Calculated properties

## (112̄0)-oriented ordered CdSe₀.₅Te₀.₅ surface (space group R3m, No. 160), 9.1 Å thick
HSE06@PBE results
theoretical energy gap: 1.95 eV

## TiAl4 (space group C2/m), (100) surface, 10.8 Å film
PBE results
WF: 4.43 eV

## WSi₂, (0001) thin film, thickness of about 9 Å, with substitution of the outermost Si by Sn
r2SCAN results
density of states N(E) averaged over approximately E_F ± 0.2 eV: 0.625 states/eV per atom

## PtInSn (space group Pmmn, No. 59)
PBEsol results
lattice parameter along the a axis: 4.533 Å
unit-cell parameter b: 4.541 Å
lattice constant c: 12.75 Å
density ρ: 10.84 g/cm^3
avg. NN distance r_NN: 2.754 Å
shortest nearest-neighbor distance: 2.744 Å

## Mo4S3Se4Te (space group Pm), neutral Te-on-Se antisite (site 1 of 4), 24-atom cell, from the pure elements
PBE+D3(BJ) results
energy of formation: 0.83 eV

## (110)-oriented 3C-SiC surface (space group F4̄3m, No. 216), 9.2-Å-thick slab passivated with hydrogen
r2SCAN results
electron affinity: 2.86 eV

## BAlN₂ (space group Pmn2₁, No. 31)
PBEsol results
static dielectric constant ε_0: 9.6

## δ-Al3Ni2 (space group P-3m1), neutral Al vacancy (6-fold site), 30-atom cell, Al-rich
PET-OMat-S (machine-learned potential) results
energy of formation: 2.81 eV

## Ge₆Si (space group C2/m, No. 12), neutral germanium vacancy (V_Ge) (site 2 of 6), supercell of 42 atoms, under silicon-rich conditions
PBE results
remark: doubtful
energy of formation: 2.32 eV

## ordered AlTe₀.₅Se₀.₂₅S₀.₂₅, 2D sheet
LDA results
remark: doubtful
electron affinity: 4.05 eV

## ZrVTe3S5 (space group P1)
PBEsol results
average distance between S and its 3 nearest neighbours: 2.509 Å

## ScBiAl₂O₆ (space group R3, No. 146)
MACE-MPA-0 (machine-learned potential) results
E_form: -2.77 eV atom⁻¹

## ordered Cd₀.₇₅Zn₀.₂₅S (space group P1, No. 1)
LDA results
lattice parameter along the a axis: 3.974 Å
unit-cell parameter b: 6.921 Å
lattice constant c: 6.928 Å

## tetragonal spinel LiZnNbO₄ (space group P4₃22, No. 95), substitutional tungsten on the niobium site (W_Nb), 1 out of 4
PBEsol results
lattice parameter along the a axis: 6.053 Å
lattice constant c: 8.387 Å
average distance from the dopant site to its 6 nearest neighbors: 1.962 Å
change in cell volume per atom: 0.128 %

## (112̄0)-oriented w-InN surface, 9.0 Å thick
PBEsol+D3 results
remark: doubtful: it includes the strain energy of another functional's geometry
surface energy γ: 1.60 J/m2

## (001)-oriented TiGeSi surface (space group C2/c, No. 15), 6.5 Å thick
PBE results
theoretical energy gap: 0.00 eV

## Ag2IBr (space group P4/nmm)
PBE+D3(BJ) results
theoretical direct band gap: 2.375 eV

## B₂NP (space group R3m, No. 160)
PBE results
E_form: -0.26 eV atom⁻¹

## (110)-oriented HP3-SiS₂ surface, 9.5 Å thick
r2SCAN results
VBM depth below vacuum: 7.01 eV

## ordered Hf₀.₅Ti₀.₅SSe, substitutional phosphorus on the sulfur site (P_S) in a sheet, 1 out of 12
AM05 results
WF: 5.90 eV

## Li₂CdMn₃O₈ (space group R3̄m, No. 166), neutral lithium vacancy (V_Li), 28-atom supercell
r2SCAN results
cell spin magnetic moment: 17 μ_B
largest local magnetic moment (spin contribution): 2.585 μ_B

## RuIrNiCu (space group Pmm2)
PET-OMat-S (machine-learned potential) results
remark: without LO-TO splitting
highest phonon wavenumber at q = 0 (without LO–TO splitting): 241 cm-1

## ordered Sn₀.₇₅Ge₀.₂₅ (space group P4̄m2, No. 115), neutral tin self-interstitial (Snᵢ), biaxially strained by -1.6% in the (001) plane, cell of 32 atoms
r2SCAN results
density of states N(E) averaged over approximately E_F ± 0.4 eV: 0.226 states/eV per atom

## ordered Mg₀.₅Cd₀.₂₅Zn₀.₂₅O (space group P3m1, No. 156), neutral zinc self-interstitial (Znᵢ), 32-atom cell, μ_i = μ_i(pure element)
r2SCAN results
energy of formation: 2.26 eV

## Fe₃Ir₄In (space group Pmmm, No. 47)
PBE results
density of states N(E) averaged over approximately E_F ± 0.4 eV: 0.950 states/eV per atom
DOS spin polarization near E_F: -30.42 %
largest local magnetic moment (spin contribution): 3.070 μ_B

## cubic BSb
PBEsol results
theoretical energy gap: 0.65 eV

## ScAu₂ (space group I4/mmm, No. 139)
PBEsol results
lattice parameter along the a axis: 3.513 Å
lattice constant c: 8.724 Å
density ρ: 13.54 g/cm^3
avg. NN distance r_NN: 2.854 Å
shortest nearest-neighbor distance: 2.850 Å
experiment: a = 3.508, c = 8.725 Å (MoSi2 type)

## (010)-oriented ordered Zr₀.₅Ti₀.₅O₂ surface (space group P2₁2₁2, No. 18), 7.7 Å thick
PBE results
electron affinity: 3.81 eV

## Si₂CGe (space group P3m1, No. 156)
SCAN results
density of states N(E) averaged over approximately E_F ± 0.2 eV: 0.229 states/eV per atom

## In2PSb, (11-20) film, about 9 Å thick ({110} on the underlying cubic axes), with Bi for the outermost Sb
HSE06 results
electron affinity: 3.58 eV

## HgGeBr6, sheet
HSE06@PBE results
VBM depth below vacuum: 7.56 eV

## (001)-oriented Fe surface (space group Fm3̄m, No. 225), 13.6 Å thick
PBE results
remark: doubtful
density of states N(E) averaged over approximately E_F ± 0.2 eV: 1.897 states/eV per atom